At the HISS level, the (110) surface of Hf5Mn4Ga in P4/mmm (8.9 Å film) (remark: doubtful: it includes the strain energy of another functional's geometry) shows a surface energy σ of 0.87 J m-2.

According to SevenNet-l3i5 (machine-learned potential), a (11-20)-oriented surface of GaZn2Au2Sc in P-3m1, trigonal (d_slab = 8.9 Å) has a surface energy σ of 0.70 J m-2.